With PBE, we obtain for fcc calcium a DOS within ~0.2 eV of E<sub>F</sub> of 1.262 states/eV per atom, a mean Fermi speed of 3.746 10⁵ m/s, a modulus of rigidity (Hill average) of 8.42 GPa, a Hill Young's modulus E<sub>H</sub> of 21.76 GPa, a C11 of 22.38 GPa and a C12 of 15.06 GPa. In experiments on Ca (Fm-3m), the shear modulus is 7.4 GPa (fcc), the Young's modulus is 21 GPa (fcc), the C11 is 22.8 GPa (single crystal) and the C12 is 16 GPa (single crystal). With LDA, we obtain for CaCu5-type YCu<sub>5</sub> in P6/mmm, #191 (-0.5% equibiaxial strain in (0001)) (remark: doubtful: the average over energy may be far from the value at the Fermi level itself, and can even change the other way) a DOS within ~0.2 eV of E<sub>F</sub> of 0.540 states/eV per atom. Calculations on RbAu<sub>5</sub> in P6/mmm, #191 (under +5.4% shear between [1-100] and [11-20]) with r2SCAN+D4 yield a DOS within ~0.2 eV of E<sub>F</sub> of 0.202 states/eV per atom. Calculations on Si<sub>3</sub>C<sub>2</sub>Ge in P3m1, #156 with r2SCAN yield a DOS within ~0.2 eV of E<sub>F</sub> of 0.184 states/eV per atom.